Computed values

Co at the [1-210](20-21) STGB in hcp Ru (tilt axis [1-210], boundary plane (20-21)) (preferred segregation site, areal solute density 1/0.72 nm⁻²) was studied in r2SCAN meta-GGA, where its r_min(Co–Ru) measured from the solute equals 2.33 angstrom, its Q_Bader(Co solute) equals 0.14 e, its m_Hirshfeld of the Co solute equals 1.49 Bohr magnetons and its Voronoi cell volume of the Co solute equals 13.4 Å3.